First-principles data

| compound | symmetry | functional | net moment [μB/atom] |
|---|---|---|---|
| LaZrBi | I4/mmm, #139 | r²SCAN+rVV10 | 0.0 |